DFT results

[r²SCAN] TaRh2Pd in P4/mmm: bulk elastic modulus = 267 GPa
[r²SCAN] MgPd3 in Fm-3m: optical reflectivity R at 450 nm = 54 %, optical reflectivity R at 550 nm = 61 %, optical reflectivity R at 633 nm = 64 %, optical reflectivity R at 650 nm = 63 %